Ga6AsP2Sb3 (P31m) by r2SCAN+rVV10 (remark: doubtful: it includes the strain energy of another functional's geometry) -> energy relative to the composition-weighted average of Ga2AsSb and Ga2PSb in their P3m1 forms -1.489 meV per atom